Calculated properties

compound; space group; system; theory; remark; result
monoclinic HfO2; P21/c; Al on Hf's site next to Ta on Hf's site, charge +1, spin 1/2, about C1 symmetry, nucleus: Al with 6 O at 1.84 to 2.10 Å, part of the defect, 2.08 Å from the atom with the most spin; HSE06; "a lower, rearranged state exists; the isotropic part lacks core polarization"; "isotropic ²⁷Al hyperfine coupling a -16.3 MHz; axial ²⁷Al hyperfine coupling b (A∥ = a + 2b) 0.87 MHz"
wurtzite ZnO; -; silver incorporated on the zinc sublattice adjacent to nitrogen incorporated on the oxygen sublattice, charge -1, spin 1/2, about C3v symmetry; PBEsol on HSE06 geometries; -; "net spin on all the Ag atoms 0.26 electrons; net spin on all the N atoms 0.46 electrons; net spin on all the O atoms 0.20 electrons; net spin on all the Zn atoms 0.08 electrons"
CH3 adsorbed on Al-terminated RuAl(100) precovered with 13.0 F per nm²; -; 1.07 nm² cell; r²SCAN+rVV10//rev-vdW-DF2; "the same calculation in rev-vdW-DF2 missed its lab check on clean surfaces; the surface itself rearranges; the layer rearranges into a higher form than its reference, and a lower one may exist"; "adsorption energy (negative if bound) -1.38 eV; change in adsorption energy from the clean surface (positive if weaker) 0.75 eV"
indium zinc oxide (amorphous, 1 In per 2 Zn); -; "O atom (bonded to 1 In and 3 Zn; 2.95 Å from the defect) at an O vacancy holding two H (charge 0; as two H on metals; the missing O was bonded to 2 In and 1 Zn; nearest metals Zn at 1.8 Å, In at 1.9 Å, In at 2.4 Å, In at 3.1 Å and Zn at 3.6 Å)"; HSE06 on r²SCAN geometries; "such values missed their lab check; a learned potential made the glass"; quadrupole coupling C_Q of ¹⁷O 2.88 MHz
clean NiSi(010) slab (Miller indices referred to the Pnma cell with b shortest); -; "S atom (in C4H9S; bonded to C, and to 2 Si of the surface) of reacted BuSH (split into C4H9S (on Si) and H (on Si)), coverage 0.89 per nm²"; r²SCAN on r²SCAN+rVV10 geometries; "the thin slab distorts; the surface is metastable, as it has a lower form; other products may be lower"; "Bader charge of S (ground state) -0.73 e; Bader charge of S (with the core hole, counting its charge) -0.51 e; adsorbate's gain of Bader electrons with the core hole (which overstates the charge transfer) 0.56"
Ti(CH3NCH2)(N(CH3)2) adsorbed on Al-terminated Al3Ti(110) precovered with 8.6 C per nm²; -; 1.4 nm² cell; r²SCAN+rVV10//rev-vdW-DF2; "the same calculation in rev-vdW-DF2 missed its lab check on clean surfaces; the surface itself rearranges; the layer rearranges into a higher form than its reference, and a lower one may exist; may include the slab's own magnetism; the program warned about an electronic state; the layer has a lower arrangement that the search missed; may include a further rebuilding of the surface"; change in adsorption energy from the clean surface (positive if weaker) -1.49 eV
α-cristobalite SiO2(101) with 4.9 single silanols per nm²; -; "band of the bend of OH bonded to Si (the 2nd highest in wavenumber of 3 such; 2 modes per cell) at the reacting site after the step Si-O-H* + HfCl4 → Si-O-HfCl3* + HCl (earlier: SiCl4 binds at O-H and loses Cl as HCl, then H2O replaces the grafted group's Cl with OH, releasing HCl (three times)), 1.6 nm² cell"; r²SCAN+rVV10; "such values missed their lab check in r2SCAN+rVV10; the product may have lower forms"; "harmonic wavenumber of the band's lowest mode 1012 cm-1; harmonic wavenumber of the band's highest mode 1039 cm-1; harmonic wavenumber (as seen by a field normal to the surface) 1020 cm-1; harmonic wavenumber (as seen by a field parallel to the surface) 1029 cm-1"
Hf diffusion along the coincidence interface of Cu(111) with Si-terminated 3C-SiC(111); -; matched at 13:9 surface cells, rotated by 13.9°, SiC strained by -1.4% and -1.4%; RPBE; "the same calculation in r2SCAN missed its lab check; an idealized interface"; "energy of the substitutional Hf above the most stable state of Hf there 0.00 eV; energy of the pair of substitutional Hf and a vacancy on Cu sites above the most stable state of Hf there 0.69 eV"
monoclinic ZrO2; P2_1/c; tellurium incorporated on the oxygen sublattice, charge +1, spin 1/2, on the O site with 3 Zr at a mean 2.09 Å, about C1 symmetry, nucleus: O with 4 Zr at 2.18 to 2.30 Å and 1 O at 2.51 Å, 2.88 Å from the atom with the most spin; HSE06; "this charge is never the stable one; the sign means little, as η is near 1"; "quadrupole coupling eQVzz/h of ¹⁷O -0.68 MHz; field-gradient asymmetry η 0.91"
Si dangling bond (backed by two Si and one O) with added SH near the interface of HfO2/SiO2 on Si(001); -; 0.5 Å into the Si from interface 4, the lower (001) face of Si against SiO2; HSE06; "one site in one model; the site was built around H, so may be tight; a lower structure may be missing; its depth differs with its charge; not checked against measurements"; "passivation reaction energy (negative if exothermic) exchanging atoms with orthorhombic S8 and H2 molecules (Fermi level at mid-gap of Si) -2.08 eV; passivation reaction energy (negative if exothermic) from H2S, releasing 1/2 H2 (Fermi level at mid-gap of Si) -1.66 eV"
Hf0.5Zr0.5O2:Y,P (3.12 and 3.12 cat%, respectively) in the monoclinic P21/c phase; -; stress-free, one quasi-random Hf15Zr15YPO64 cell; r²SCAN+rVV10; -; "effective coordination number of P 4.0; mean bond length of P 1.560 Å; effective coordination number of O 3.2; mean bond length of O 2.095 Å"
amorphous In-Ga oxide (In:Ga = 1:1); -; "O atom (bonded to 3 Ga; 3.81 Å from the defect) at an O vacancy (charge +2; the missing O was bonded to 1 In and 2 Ga; nearest metals In at 2.2 Å, Ga at 2.4 Å, Ga at 2.8 Å, In at 2.9 Å and In at 3.4 Å)"; LAK on r²SCAN geometries; "such values missed their lab check; a learned potential made the glass; includes a lasting rearrangement of the glass"; quadrupole coupling C_Q of ¹⁷O 4.59 MHz
second saddle point on the pathway for aqueous-phase Si–N cleavage by H3PO4 in a Si(NHSiH3)2(NH2)–NH2 cluster representing silicon nitride; -; "3 further explicit waters, etchant at 1 mol/L, associative path; at this point: 2 H transfers"; B3LYP-D4/C-PCM; -; "Si-N distance (bond to the leaving group) 1.787 Å; magnitude of the imaginary frequency 731 cm-1"
metal-insulator-metal stack (amorphous Al2O3, TiN(001) electrodes); -; "Ti atom (bonded to 1 O at 1.97 Å and 5 N at 2.05 to 2.21 Å; bonded to the added O; in the electrode's outer plane) at interstitial O (1.9 Å into the amorphous Al2O3 from the electrode's outer plane) in a stack"; LAK ΔSCF on r²SCAN geometries; "atoms' shifts narrowly missed their lab check; one small model of the interface; the stack has a lower, rebuilt form; includes a wider rearrangement of the stack"; "core-level Ti 2p3/2 binding energy (from the Fermi level, calibrated to one measured line) 455.28 eV; core-level Ti 2p binding-energy shift (relative to the mean line inside the electrode without the defect) 0.23 eV"
In-Ga-Zn oxide (amorphous, 5:1:6 metal atomic ratio); -; "O atom (bonded to 3 In and 1 Zn; 3.50 Å from the defect) at an O vacancy with one H 2.0 Å away (charge -1; as H on metal; the missing O was bonded to 1 In, 1 Ga and 1 Zn; the metals nearest to the vacant site are Zn at 1.6 Å, Ga at 1.7 Å, In at 2.3 Å, Zn at 3.4 Å and In at 3.4 Å)"; r2SCAN; "such values missed their lab check; a learned potential made the glass; it may ionize in a larger cell; metals trap two of the electrons, and in HSE06 such forms are almost never as stable as charge +1"; "quadrupole coupling C_Q of ¹⁷O -2.93 MHz; field-gradient asymmetry η 0.42"
GaN with SiO2 films on its polar faces; -; "N vacancy (charge -1; 3.9 Å into the GaN from the interface at the Ga face (0001) of GaN; nearest its centre are Ga at 1.8 Å, Ga at 1.8 Å and Ga at 1.9 Å) in a stack"; PBEsol on HSE06 geometries; "atoms' shifts narrowly missed their lab check; one small model of the interface"; "initial-state N 1s binding-energy shift caused by the defect (one atom 3.1 Å from the defect's centre, the lower in value of 2 sorts there) -0.24 eV; initial-state N 1s binding-energy shift caused by the defect (one atom 3.1 Å from the defect's centre, the higher in value of 2 sorts there) -0.14 eV; initial-state N 1s binding-energy shift caused by the defect (mean over 3 atoms 3.2 Å from the defect's centre, the lower in value of 2 sorts there) -0.39 eV; initial-state N 1s binding-energy shift caused by the defect (mean over 2 atoms 3.2 Å from the defect's centre, the higher in value of 2 sorts there) -0.31 eV; initial-state Ga 2p binding-energy shift caused by the defect (one atom 3.2 Å from the defect's centre) -0.40 eV; initial-state N 1s binding-energy shift caused by the defect (one atom 3.3 Å from the defect's centre) -0.30 eV"